First-principles data

| Compound | Symmetry | Case | Theory | Remark | Result |
|---|---|---|---|---|---|
| GaAs | - | Mg–Sn defect pair (Mg(Ga)–Sn(Ga)), charge 0, atom: As with 2 Ga at 2.43 Å, 1 Mg at 2.55 Å and 1 Sn at 2.57 Å, 2.6 Å from the defect | PBEsol ΔSCF on r²SCAN geometries | such values missed their lab check; one k-point can split like atoms by about 0.3 eV | core-level As 3d binding-energy shift (relative to the perfect crystal) -0.13 eV |
| GaN | - | As–Li defect pair (As(N)–Li(i)), charge +1, atom: As with 4 Ga at 2.26 to 2.28 Å and 1 Li at 2.56 Å, part of the defect | PBEsol ΔSCF on r²SCAN geometries | such values missed their lab check | core-level As 3d binding-energy shift (relative to As on Ga's site at charge +2) -4.21 eV |
| As-terminated GaAs(001) capped with Al2O3 | - | As atom (bonded to 1 As at 2.52 Å and 2 Ga at 2.52 to 2.55 Å; 1.5 Å from the defect's centre; 0.8 Å into the GaAs from the interface) at an As dangling bond (backed by two Ga) with added Cl (charge 0; 0.5 Å into the GaAs from the interface) in a stack | HSE06 ΔSCF | atoms' shifts narrowly missed their lab check; one small model of the interface; the passivant doesn't stay bonded at the defect; the defect has rebonded away from its first site | core-level As 3d binding-energy shift (relative to the same atom without the defect) 0.00 eV |
| diamond-cubic Ge | Fd-3m | As on Ge's site next to In on Ge's site, at the measured lattice, charge 0, atom: As with 3 Ge at 2.46 Å and 1 In at 2.62 Å, part of the defect | HSE06 ΔSCF on r²SCAN geometries | such values missed their lab check; one k-point can split like atoms by about 0.3 eV | core-level As 3d binding-energy shift (relative to As on Ge's site at charge +1) -0.57 eV |
| C | Fd-3m | As–Be defect pair (As(C)–Be(C)), charge +1, atom: As with 6 C at 1.84 to 2.30 Å and 1 Be at 1.97 Å, part of the defect | PBEsol ΔSCF on r²SCAN geometries | such values missed their lab check; one k-point can split like atoms by about 0.3 eV | core-level As 3d binding-energy shift (relative to As on C's site at charge +1) -0.24 eV |
| As-terminated In0.5Ga0.5As(001) capped with Al2O3 | - | As atom (bonded to 1 H at 1.51 Å, 1 As at 2.44 Å, 1 Ga at 2.50 Å and 1 In at 2.71 Å; bonded to the added H; 1.4 Å into the In0.5Ga0.5As from the interface) at a regular As-As bond with added 2 H (charge +2; 1.1 Å into the In0.5Ga0.5As from the interface) in a stack | r²SCAN ΔSCF on HSE06 geometries | atoms' shifts narrowly missed their lab check; one small model of the interface; the alloy is an ordered stand-in; atoms move off their sites | core-level As 3d binding-energy shift (relative to the same atom without the defect) 1.43 eV |
| CuAu-I ordered In0.5Ga0.5As | - | Pd on the Ga site (Pd(Ga)), In and Ga in alternate (001) planes (the real alloy is mostly random), charge -1, atom: As with 1 Ga at 2.42 Å, 1 Pd at 2.44 Å and 2 In at 2.63 Å, 2.4 Å from the defect | r²SCAN ΔSCF | such values missed their lab check; one k-point can split like atoms by about 0.3 eV | core-level As 3d binding-energy shift (relative to the perfect crystal) -0.40 eV; initial-state part of the As 3d shift (relative to the perfect crystal) -0.19 eV; final-state (screening) part of the As 3d shift (relative to the perfect crystal) -0.21 eV |
| c-BAs | - | As–As defect pair (As(B)–As(B)), charge 0, atom: As with 2 B at 1.97 Å and 4 As at 2.39 to 2.79 Å, bonded to the defect's own As | r²SCAN ΔSCF | such values missed their lab check; one k-point can split like atoms by about 0.3 eV; less sure, as charge may have moved towards the hole | core-level As 3d binding-energy shift (relative to the perfect crystal) -1.49 eV; final-state (screening) part of the As 3d shift (relative to the perfect crystal) -0.65 eV |